CaCu4In (F-43m, #216) (under 2 GPa) was studied in r²SCAN+rVV10, where its D(E) averaged from about 0.2 eV below to about 0.2 eV above EF equals 0.431 states/eV per atom.
Within r²SCAN+SOC, Pt2In (P6_3/mmc, #194) (under 15 GPa) is found to have a D(E) averaged from about 0.2 eV below to about 0.2 eV above EF of 0.277 states/eV per atom.
Within r2SCAN, Ba5CuZn4 (P4/mmm, #123) is found to have a D(E) averaged from about 0.2 eV below to about 0.2 eV above EF of 0.875 states/eV per atom, a modulus of rigidity (Hill average) of 13.34 GPa, a Hill-averaged Young's modulus of 33.58 GPa, a C11 of 37.16 GPa, a C12 of 15.63 GPa and a C13 of 16.34 GPa.
Ir3Au (I4/mmm, #139) (fixed Ir3Rh cell) was studied in PBEsol, where its D(E) averaged from about 0.2 eV below to about 0.2 eV above EF equals 0.996 states/eV per atom.
Within r²SCAN+D3(BJ), alpha-SnO (uniaxial strain ∥ [110]: -2.4%) is found to have a D(E) averaged from about 0.2 eV below to about 0.2 eV above EF of 0.039 states/eV per atom, a strain energy Es of 6.161 meV per atom and a σ_uniaxial (tensile > 0) of -4.748 GPa.
Within HSE06, LuPd4 (I4/m, #87) is found to have a D(E) averaged from about 0.2 eV below to about 0.2 eV above EF of 0.282 states/eV per atom, a modulus of rigidity (Hill average) of 42.70 GPa, a Hill-averaged Young's modulus of 116.3 GPa, a C11 of 200.3 GPa, a C12 of 104.5 GPa and a C13 of 117.3 GPa.
Ba2Ag4Sn3P (P-4m2) (+3% shear strain between [110] and [001]) was studied in PBEsol, where its D(E) averaged from about 0.2 eV below to about 0.2 eV above EF equals 0.439 states/eV per atom, its strain energy Es equals 1.260 meV per atom and its shearing stress (τ) equals 0.594 GPa.
Hf6InGaN (P3m1, #156) was studied in HISS, where its D(E) averaged from about 0.2 eV below to about 0.2 eV above EF equals 0.618 states/eV per atom.
Hf3CrAl2C2 (P3m1, #156) was studied in vdW-DF (remark: doubtful: the average over energy may be far from the value at the Fermi level itself, and can even change the other way), where its D(E) averaged from about 0.2 eV below to about 0.2 eV above EF equals 0.449 states/eV per atom.
MAX-phase Zr2GaC was studied in r2SCAN, where its D(E) averaged from about 0.2 eV below to about 0.2 eV above EF equals 0.322 states/eV per atom.
Within optB88-vdW, Pd3Ag2Pb (Cmmm, #65) is found to have a D(E) averaged from about 0.2 eV below to about 0.2 eV above EF of 0.282 states/eV per atom.
Within r2SCAN, Pb2BiTaO6 (P4/mmm) (at 8 GPa) is found to have a D(E) averaged from about 0.2 eV below to about 0.2 eV above EF of 0.198 states/eV per atom.
Ag8Pb (I4/mmm, #139) was studied in OFR2 (remark: doubtful), where its D(E) averaged from about 0.2 eV below to about 0.2 eV above EF equals 0.231 states/eV per atom.
Ag5Au2 (I4/mmm, #139) (+1% (100) biaxial strain) was studied in r2SCAN (remark: doubtful: the k-mesh, or the interpolation on it, may be too coarse), where its D(E) averaged from about 0.2 eV below to about 0.2 eV above EF equals 0.228 states/eV per atom.
Sc5BiSe4 (Immm, #71) (-0.5% (001) biaxial strain) was studied in PBEsol, where its D(E) averaged from about 0.2 eV below to about 0.2 eV above EF equals 0.547 states/eV per atom, its strain energy Es equals 0.450 meV per atom and its average in-plane normal stress (+ tensile, − compressive) equals -0.747 GPa.
Within BLYP, VPbO2 (R-3m) is found to have a D(E) averaged from about 0.2 eV below to about 0.2 eV above EF of 0.993 states/eV per atom, an average vF of 2.059 10⁵ m/s, a spin polarisation near the Fermi level of 91.52 % and a max. atomic spin moment ms of 1.672 μB.
W2Ta3Ni (P4/mmm, #123) was studied in r2SCAN, where its D(E) averaged from about 0.2 eV below to about 0.2 eV above EF equals 0.888 states/eV per atom.
Within r2SCAN, TiReCo4 (F-43m, #216) is found to have a D(E) averaged from about 0.2 eV below to about 0.2 eV above EF of 0.989 states/eV per atom and a max. atomic spin moment ms of 1.733 μB.
Within r2SCAN, TiNiGe (P-62m, #189) (+1.6% (10-10) biaxial strain) is found to have a D(E) averaged from about 0.2 eV below to about 0.2 eV above EF of 0.620 states/eV per atom, a strain energy Es of 5.696 meV per atom and an average in-plane normal stress (+ tensile, − compressive) of 4.256 GPa.
hcp Al (P63/mmc) (-1.6% uniaxial strain along [0001]) was studied in LDA, where its D(E) averaged from about 0.2 eV below to about 0.2 eV above EF equals 0.416 states/eV per atom and its average vF equals 14.61 10⁵ m/s.
Within PBEsol+SOC, Fe3Al2Ga (P-3m1, #164) is found to have a D(E) averaged from about 0.2 eV below to about 0.2 eV above EF of 1.088 states/eV per atom, a max. atomic spin moment ms of 0.783 μB and a largest magnitude of the atomic orbital moment μL of 0.047 μB.
Within revTPSS, TiMo3 (Fm-3m, #225) (under 5 GPa) is found to have a D(E) averaged from about 0.2 eV below to about 0.2 eV above EF of 0.767 states/eV per atom and an average vF of 5.887 10⁵ m/s.
Within PBEsol, KVHFCl2 (Pmmm) is found to have a D(E) averaged from about 0.2 eV below to about 0.2 eV above EF of 0.464 states/eV per atom, a spin polarisation near the Fermi level of 100 % and a max. atomic spin moment ms of 1.791 μB.
Within r2SCAN, MgNi4Ga3 (R-3m, #166) (under 8 GPa) is found to have a D(E) averaged from about 0.2 eV below to about 0.2 eV above EF of 0.422 states/eV per atom.